[DFT (PBEsol)] Pb3GeTeSe3 (Cm) (remark: doubtful): heat of formation = -0.41 eV per atom
[PBE+U] KNaNiF4 (P4/mmm): heat of formation = -2.70 eV per atom
[r2SCAN meta-GGA] HfNbO4 (I-4m2) (remark: doubtful: it includes the strain energy of another functional's geometry): heat of formation = -3.26 eV per atom
[rev-vdW-DF2] TaW3S2Se6 (Pm) (remark: doubtful: it includes the strain energy of another functional's geometry): heat of formation = -0.69 eV per atom
[DFT-LDA] Ba2FeWO6 (Fm-3m) (remark: doubtful: it includes the strain energy of another functional's geometry): heat of formation = -2.86 eV per atom
[DFT (PBEsol)] YPt5 (P6/mmm): heat of formation = -0.66 eV per atom
[DFT (PBE)] ordered Hf0.5Ti0.5SiO4 (P2): heat of formation = -2.84 eV per atom
[DFT (PBE)] Ti2YScO6 (P3m1): heat of formation = -3.02 eV per atom
[DFT (PBE)] CoPdSi (F-43m): heat of formation = -0.39 eV per atom
[PET-OMat-S (machine-learned potential)] Zr6AlSiC4 (P-6m2): heat of formation = -0.83 eV per atom
[MACE-MPA-0 (machine-learned potential)] NaAgS (I4/mmm): heat of formation = -0.63 eV per atom
[DFT (PBEsol)] Cs2CuInCl6 (Fm-3m): heat of formation = -1.43 eV per atom